Q: What does r²SCAN give for orthorhombic Ni11Zr36N12I (space group Pmm2)?
A: The net spin moment is 0.00 μB/atom.

Task: estimate the HSE result for cubic Pa3Th2Ho3O16 (space group Im-3m) (remark: 4f moments left out).
Answer: net spin moment 0.00 μB/atom

Q: What does HSE give for rhombohedral ZnScPO (space group R-3m)?
A: The net spin moment is 0.00 μB/atom.

Q: What does r²SCAN give for triclinic FeGe16Si6O48P (space group P1) (remark: the magnetic order is undecided)?
A: The net spin moment is 0.07 μB/atom.